Computed values

H/Ge(111) at 1 ML coverage (one H atop each surface Ge), band of the bend of GeH bonded to three Ge (8 modes per cell) at the reacting site after the step Ge-H* + Hf(NMe2)4 → Ge-Hf(NMe2)3* + HNMe2, 1.2 nm² cell / DFT (PBEsol) (remark: not checked against measurements; the product may have lower forms) / IR intensity per cell from the dynamic dipole normal to the surface: 0.1 km/mol
amorphous In-Ga-O with In:Ga = 3:1, O atom (bonded to 3 In and 1 Ga; 3.11 Å from the defect) at interstitial H (charge -1; as a hydroxyl; nearest metals Ga at 2.3 Å, Ga at 2.4 Å, In at 2.8 Å, In at 3.0 Å and In at 3.1 Å) / LAK on r²SCAN geometries (remark: such values missed their lab check; a learned potential made the glass; it may ionize in a larger cell; metals trap two of the electrons, and in HSE06 such forms are almost never as stable as charge +1) / NQCC C_Q for ¹⁷O: 2.09 MHz
AlH(CH3)2* → AlH(CH3)* + CH3* step on a mixed Al/Ni-terminated NiAl(110) slab carrying 7.5 co-adsorbed CH3 per nm² beforehand, 0.94 nm² cell / r²SCAN+rVV10//rev-vdW-DF2 (remark: the same calculation in rev-vdW-DF2 missed its lab check on clean surfaces' barriers; the barrier may be far too high, as the path may not begin at the reactant's lowest pose; counts from the reactant's rearranged layer; the top may be too high, as its layer is in a higher form than the reactant's) / transition-state energy relative to the gas-phase reactant: -0.63 eV / change in apparent activation energy relative to the clean surface, both measured from the gas phase: 1.14 eV
*MoOCl3 → *MoCl3 + *O on CH3*-precovered Mo(110), 7.1 CH3* nm⁻², 1.12 nm² cell / RPBE//rev-vdW-DF2 (remark: the saddle has no imaginary mode on a rigid slab; the layer rearranges into a higher form than its reference, and a lower one may exist; further bonds break past the saddle) / transition-state energy relative to the gas-phase reactant: 0.49 eV / change in apparent activation energy relative to the clean surface, both measured from the gas phase: 3.21 eV
gaseous SnMe2Cl2, name: dichlorodimethyltin / binary-encounter-Bethe (BEB) theory on G0W0 levels//ωB97X-D3(BJ) (remark: not checked against measurements) / electron-impact total ionization cross section (TICS) at 100 eV: 16.2 Å² / electron-impact total ionization cross section (TICS) at 200 eV: 12.3 Å² / electron-impact total ionization cross section (TICS) at 500 eV: 7.00 Å² / electron-impact total ionization cross section (TICS) at 1000 eV: 4.18 Å²
orthorhombic Hf0.5Zr0.5O2 sandwiched between W(001) electrodes with 6.0 additional O atoms/nm², W atom (bonded to 1 O at 1.95 Å, 1 N at 2.08 Å and 6 W at 2.72 to 3.32 Å; bonded to the added N; in the electrode's outer plane that the polarization points away from) at N on O's site (1.3 Å outside the electrode's outer plane that the polarization points away from) in a stack / PBEsol ΔSCF on r²SCAN geometries (remark: atoms' shifts narrowly missed their lab check; one small model of the interface; the stack has a lower, rebuilt form) / W 4f7/2 BE (vs. EF, calibrated to one measured line): 31.36 eV / EB(W 4f) − mean EB(W 4f, defect-free electrode interior): 0.31 eV / initial-state (IS) core-level shift ΔEIS of W 4f, with the mean binding energy inside the electrode of the defect-free system taken as zero: 0.41 eV / core-hole relaxation part of the W 4f chemical shift with respect to the average line inside the electrode in the pristine structure: -0.10 eV
near-interfacial N atom occupying one C site in a stack of SiO2 on the polar planes of 4H-SiC, 1.5 Å into the 4H-SiC from interface 1, the Si face, (0001), of 4H-SiC against SiO2, at a site bonded to 4 Si / HSE06 hybrid DFT (remark: one site in one model; one charge is only metastable; this method missed its lab check) / thermodynamic charge-state transition energy (0/-1) measured from the valence band top of 4H-SiC: 3.43 eV / 0/-1 transition level below the CBM of 4H-SiC: -0.29 eV / 0/-1 CTL referenced to the VBM of amorphous SiO2: 5.59 eV / trap depth below the conduction band of amorphous SiO2, 0/-1 transition: 1.88 eV
α-cristobalite SiO2(101) surface with a single-silanol density of 4.9 nm⁻², reaction O-VO(OiPr)2* → O-VHO(OiPr)* + Me2C=O (β-hydride elimination; following O-H* + VO(OiPr)3 → O-VO(OiPr)2* + iPrOH; the grafted V is bonded to one O of the surface), 1.63 nm² cell / r²SCAN+rVV10 (remark: not checked against measurements) / activation energy Ea: 2.00 eV / ΔE‡_rev (adsorbed products): 0.32 eV / overall activation energy, largest rise from any state to a later one, with desorption included: 2.62 eV
the fifth transition state in the aqueous cleavage of the Si-O bond of Si(NH2)(OH)2-OSiH3 (a cluster model of silicon oxynitride) by H3PO4 with H3O⁺, 3 further explicit waters, etchant at 1 mol/L, its parts already together, associative path; at this point: H transfer / ωB97M-V/SMD//B3LYP-D4 / Si–O(leaving group) Wiberg bond index: 0.46 / charge of the central Si in Knizia's intrinsic atomic orbital scheme: 1.87 e / partial charge on the leaving oxygen from intrinsic atomic orbital analysis: -0.88 e
the aqueous cleavage of the Si-Si bond of Si(SiH3)3-SiH3 (a cluster model of silicon) by water (helped by NH3), 3 further explicit waters, etchant at 1 mol/L, an alternative to the lowest path found, associative path / ωB97M-V/C-PCM//B3LYP-D4 (remark: this method missed its lab check) / ΔG‡ at 25 °C (maximum rise in G from the reactants or any prior minimum): 114.4 kJ/mol
a-InGaZnO (In:Ga:Zn = 2:1:1), O atom (bonded to 2 In, 1 Ga and 1 Zn; 2.75 Å from the defect) at an O vacancy holding one H (charge -1; as H on metal; the missing O was bonded to 1 In and 2 Ga; nearest metals Ga at 1.9 Å, Ga at 2.0 Å, In at 2.3 Å, In at 3.0 Å and Zn at 3.5 Å) / LAK on r²SCAN geometries (remark: such values missed their lab check; a learned potential made the glass; it may ionize in a larger cell; metals trap two of the electrons, and in HSE06 such forms are almost never as stable as charge +1) / NQCC C_Q for ¹⁷O: -3.07 MHz
Al-Hf compound Al3Hf (space group I4/mmm), freestanding [001]-oriented nanowire, 0.63 nm in diameter,, D022 structure, 16 atoms per repeat, as Al12Hf4 / PBEsol on rescaled r²SCAN geometries (remark: not checked against measurements; partly reconstructed from the ideal cut) / energy per atom relative to the bulk crystal at 0 K: 1.323 eV atom⁻¹ / (E − E_bulk)/A at 0 K (A the nominal surface area): 1.95 J m-2
In on the As site near the interface of HfO2 on In-terminated InAs(001), 5.0 Å into the InAs from interface 2, the lower cation-terminated (001) face of InAs against HfO2, at a site bonded to 4 In / TASK (remark: one site in one model; one charge is only metastable; includes a wider rearrangement of the stack; the same calculation in HSE06 missed its lab check) / (+3/+2) charge transition level above the VBM of InAs: -0.44 eV
clean iridium (111) surface, reaction OMe* → O* + CH3* (ligand's decomposition on a metal; following MeOH → OMe* + H), 1.02 nm² cell / RPBE//r²SCAN+rVV10 (remark: not checked against measurements) / ΔE_rxn: -0.13 eV / ΔE_rxn, product at the best site found: -0.44 eV
clean amorphous Al2O3 surface, surface Al atom (bonded to 3 O, and to F of the adsorbate; 0.2 Å below the adsorbate-free surface's top heavy atom) beside intact adsorbed WF6, coverage 0.90 per nm² / r²SCAN+rVV10 (remark: one small patch, and a learned potential made the glass; partly dissociated, with a bond stretched by over 18%; at best metastable, as a reacted form is lower) / minimum Al–O bond length: 1.67 Å / Al-O bond length (max): 1.79 Å / Al–F bond length to the adsorbate: 1.75 Å
F-43m GaP host with germanium incorporated at 3.12% of the phosphorus lattice positions (7.7×10²⁰ cm⁻³), periodic array of neutral dopants, at the undoped r2SCAN lattice, no spin-orbit coupling / TASK on r²SCAN geometries (remark: not checked against measurements) / EV − EF: 0.198 eV / height of the conduction-band minimum (CBM) above the Fermi energy: 2.401 eV